Calculated properties

compound, symmetry, theory, result, experimental value
Ni2CoO4 spinel, Fd-3m, r²SCAN, E_form -1.2 eV/atom, -
CaMn2SnO6, R3, r²SCAN+U, magnetic moment per atom 0.8 μB/atom, -
Li3FeIn2O6, C2/m, HSE06, magnetic moment per atom 0.0 μB/atom, -
Cs2Al2Sb2O7, P-3m1, r²SCAN, bulk modulus 46 GPa, -
beta-magnesium molybdate, C2/m, r²SCAN+U, D_calc 3.81 g cm⁻³; energy relative to competing phases -45 meV/atom, -
scheelite-type CaZnF4, -, r²SCAN, computed Eg 6.0 eV, -
paraelectric LiNbO3, R-3c, r²SCAN, bulk modulus 159 GPa, "LiNbO3 (trigonal, R3c): bulk modulus = 114.9 GPa (single crystal, 293 K, Hill average of single-crystal constants, adiabatic, resonance)"
KGe2V3O9, P63/mmc, "r²SCAN+DMFT at 600 K, paramagnetic", largest DMFT instantaneous on-site magnetic moment (z component) 2.13 μB; largest long-lived local moment of the paramagnet along a single axis from dynamical mean-field theory 1.93 μB; paramagnetic DFT+DMFT gap 1.27 eV, -